tetragonal Mg₂CdZnS₄ [I4̄2m] / Boltzmann transport at a constant relaxation time (r2SCAN's bands fitted to HSE06's, with spin-orbit coupling) / ratio of the best axis's peak power factor with electrons at 600 K to the worst axis's at that doping: 1.1 / ratio of the best axis's peak power factor with holes at 600 K to the worst axis's at that doping: 1.1 / complexity factor with 10²¹ holes per cm³ at 600 K: 4.2
rhombohedral Cd₄ZnSe₅ [R3m] / Boltzmann transport at a constant relaxation time (r2SCAN's bands fitted to HSE06's, with spin-orbit coupling) / ratio of the best axis's peak power factor with electrons at 600 K to the worst axis's at that doping: 1.0 / ratio of the best axis's peak power factor with holes at 600 K to the worst axis's at that doping: 2.0 / complexity factor with 10²¹ holes per cm³ at 600 K: 1.3